{"compound": "rock-salt hafnium(IV) carbide", "space_group": "Fm-3m", "system": "Mg in dilute solid solution", "method": "r2SCAN", "E_sol(Mg_Hf) [eV]": 2.53, "solution energy of Mg on the Hf site at saturation [eV]": 2.53, "ΔV per Mg-for-Hf substitution [Å3]": -0.1, "E_b(Mg_Hf–vacancy) [eV]": 1.13}